Simulation summary

We ran r2SCAN+rVV10 on the (10-10)-plane 180° domain wall of wz-AgI (zigzag IDB*, +3% biaxial strain in the c-plane) (remark: not checked against measurements; the functionals may have ended in unlike forms of the wall) and found that its areal energy density of the domain wall is 4 mJ/m².